ReSTe in No. 160 by PBE+D3(BJ) → density 9.540 g/cm³, mean distance to the nearest neighbour 2.499 Å, lattice constant a 3.230 Å, lattice constant c 19.99 Å, mean distance from the Re site to its 6 nearest neighbours 2.572 Å
InTe in No. 12, pressure: 1.5 GPa by PBE+D3(BJ) → density 7.041 g/cm³, mean distance to the nearest neighbour 2.892 Å, shortest distance from In to another atom 2.879 Å; vs experiment: InTe (tetragonal, I4/mcm) at ambient pressure: density 6.29 g/cm³
ZnCo2S4 in No. 227 by PBEsol → density 4.858 g/cm³, mean distance to the nearest neighbour 2.242 Å, lattice constant a 9.479 Å, mean distance from the Zn site to its 4 nearest neighbours 2.312 Å
BeHg2ZnTe4 in Pmm2 by PBEsol → density 6.944 g/cm³, mean distance to the nearest neighbour 2.588 Å, lattice constant a 4.339 Å, lattice constant b 8.677 Å, lattice constant c 6.263 Å, mean distance from the Be site to its 4 nearest neighbours 2.479 Å
CoGe2 in I4/mmm by PBEsol → density 8.225 g/cm³, mean distance to the nearest neighbour 2.532 Å, lattice constant a 3.262 Å, lattice constant c 7.749 Å, shortest distance from Co to another atom 2.620 Å; vs experiment: CoGe2 (face-centered orthorhombic): density 7.5 g/cm³
ZnBi2TiO6 in No. 146 by PBEsol → density 8.289 g/cm³, mean distance to the nearest neighbour 2.017 Å, lattice constant a 5.596 Å, lattice constant c 13.90 Å, mean distance from the Ti site to its 6 nearest neighbours 1.987 Å
spinel MgTi2O4, -0.8% (001) biaxial strain by r2SCAN → density 4.061 g/cm³, mean distance to the nearest neighbour 1.973 Å, shortest distance from Ti to its first shell of neighbours 2.044 Å, longest distance from Ti to its first shell of neighbours 2.051 Å, strain normal to the (001) plane 0.956 %; vs experiment: unstrained MgTi2O4 (spinel, Fd-3m): density 4.05 g/cm³ (pycnometry)
AlGa4As5 in No. 82 by r2SCAN → density 4.960 g/cm³, mean distance to the nearest neighbour 2.454 Å, lattice constant a 8.965 Å, lattice constant c 5.669 Å, mean distance from the Al site to its 4 nearest neighbours 2.454 Å
ZnSiPAs in No. 156 by PBEsol → density 4.076 g/cm³, mean distance to the nearest neighbour 2.284 Å, lattice constant a 3.843 Å, lattice constant c 6.351 Å, mean distance from the Si site to its 4 nearest neighbours 2.387 Å
PbSnO2S in No. 123 by PBE → density 7.373 g/cm³, mean distance to the nearest neighbour 2.338 Å, lattice constant a 4.128 Å, lattice constant c 5.153 Å, mean distance from the Sn site to its 4 nearest neighbours 2.064 Å
FeCoPtPd in No. 47 by PBEsol → density 13.26 g/cm³, mean distance to the nearest neighbour 2.634 Å, lattice constant a 3.701 Å, lattice constant b 3.748 Å, lattice constant c 3.758 Å, mean distance from the Pd site to its 12 nearest neighbours 2.642 Å
TiSi4C5 in No. 160 by PBE → density 3.320 g/cm³, mean distance to the nearest neighbour 1.911 Å, lattice constant a 3.130 Å, lattice constant c 38.95 Å, mean distance from the Ti site to its 4 nearest neighbours 2.013 Å